Task: estimate the r2SCAN with semicore states result for a Zn atom (bonded to 4 O at 1.86 to 2.02 Å) in amorphous In-Ga-Zn oxide (In:Ga:Zn = 2:1:2) (defect-free, quenched sample 7) (remark: such values missed their lab check; a learned potential made the glass).
Answer: ⁶⁷Zn quadrupolar coupling constant C_Q 30.4 MHz

Task: estimate the rev-vdW-DF2 result for adsorbed CF2C(O)CC(CF)O on the Al/Cu-terminated (001) facet of the η2 phase of CuAl (lattice parameters a > c > b) (remark: some starts fell apart, so it may be short-lived).
Answer: minimum adsorbate–surface O–Al distance 1.77 Å, minimum adsorbate–surface C–Al distance 1.95 Å, minimum adsorbate–surface C–Cu distance 2.12 Å, longest O-C bond length in the adsorbate 1.36 Å, longest intra-adsorbate C-C bond length 1.50 Å and longest C-F bond length in the adsorbate 1.41 Å

Q: What does rev-vdW-DF2 give for dissociation of adsorbed Nb(CH3)3Cl2 into Nb(CH2)(CH3)2Cl2* and H* on Si-terminated NbSi2(10-12) bearing 6.5 CH3 per nm² (1.53 nm² cell) (remark: this method missed its lab check on clean surfaces' barriers; the barrier may be far too high, as the path may not begin at the reactant's lowest pose; the saddle has no imaginary mode on a rigid slab; the surface itself rearranges; the layer rearranges into a higher form than its reference, and a lower one may exist; may include a further rebuilding of the surface)?
A: The energy of the activated complex relative to the reactant in the gas phase is 0.45 eV.

Q: What does HSE06 on r2SCAN geometries give for an In atom (bonded to 5 O and 2 H; to 6 O without the defect; 1.96 Å from the defect) at an O vacancy holding two H (charge 0; as two H on metals; the missing O was bonded to 2 In and 1 Ga; nearest metals Ga at 2.0 Å, In at 2.0 Å, In at 2.2 Å, Ga at 3.2 Å and Ga at 3.4 Å) in a-InGaZnO (In:Ga:Zn = 3:2:1) (remark: such values missed their lab check, which had only other elements; a learned potential made the glass)?
A: The nuclear quadrupole interaction constant C_Q(¹¹⁵In) is -165 MHz.

Q: What does rev-vdW-DF2 give for Al(C2H5)Cl2* → Al(C2H5)Cl* + Cl* on the Al-terminated Ni2Al3(10-11) surface?
A: The dTS(Al-Cl), breaking bond is 3.42 Å, the magnitude of the imaginary frequency at the transition state in the rigid-slab approximation is 69 cm-1, the net adsorbate charge at the transition state from Bader analysis is -1.46 e and the change in forward activation energy on including zero-point energy is -0.02 eV.

Q: What does DD-PBE0 on HSE06 geometries give for osmium replacing zirconium in m-ZrO2 (charge -3, spin 1/2, about C1 symmetry, nucleus: Zr with 7 O at 2.05 to 2.36 Å, 3.65 Å from the atom with the most spin) (remark: hardly checked against measurements for such a metal; this charge is never the stable one; the isotropic part lacks core polarization)?
A: The axial hyperfine parameter b of ⁹¹Zr (defined by A∥ = a + 2b) is -0.70 MHz.

Task: estimate the r2SCAN result for a Si dangling bond (backed by two Ge and one Si) near the interface of HfO2/SiO2 on Si0.75Ge0.25(001) strained to Si (0.6 Å into the Si0.75Ge0.25 from interface 4, the lower (001) face of Si0.75Ge0.25 against SiO2, total charge +1, reaction: Si-H → H in one of that atom's back bonds) (remark: one path at one site in one model; a carrier stays in the bands, so the reacting atoms have another charge; the same calculation in HSE06 missed its lab check).
Answer: forward reaction barrier 1.48 eV, energy of the transition state relative to the final state 0.23 eV and ΔE_rxn 1.25 eV

Q: What does r2SCAN+rVV10 give for one yttrium atom on an unsupported InSe monolayer with one selenium vacancy on the upper side (remark: this method missed its lab check; may not be converged)?
A: The energy of the transition state for crossing the sheet, with the free atom as zero is -3.35 eV, the ΔETS for passing through the sheet (ref. bulk Y) is 0.98 eV and the relative energy of the pass-through transition state (zero: adatom on pristine sheet) is 0.15 eV.